{"compound": "La3YO6 (lanthanum yttrium oxide)", "space_group": "#148", "method": "r2SCAN", "ρ [g/cc]": 5.71, "formation energy ΔE_cp relative to the most competing phases [meV per atom]": 4, "cohesive energy [eV/atom]": 7.02}
{"compound": "La-Mg-Ag compound La2Mg5Ag3", "space_group": "#36", "method": "r2SCAN+rVV10", "ρ [g/cc]": 5.06, "formation energy ΔE_cp relative to the most competing phases [meV per atom]": 38, "cohesive energy [eV/atom]": 2.88, "N(E_F) [per eV per atom]": 0.67}
{"compound": "Mn-Sn compound MnSn3", "space_group": "#2", "method": "r2SCAN", "ρ [g/cc]": 7.05, "formation energy ΔE_cp relative to the most competing phases [meV per atom]": 127, "cohesive energy [eV/atom]": 3.15, "N(E_F) [per eV per atom]": 0.48}
{"compound": "o-MoPRu", "system": "spin-unpolarized", "method": "r2SCAN+rVV10", "ρ [g/cc]": 9.45, "cohesive energy [eV/atom]": 5.98, "N(E_F) [per eV per atom]": 0.777}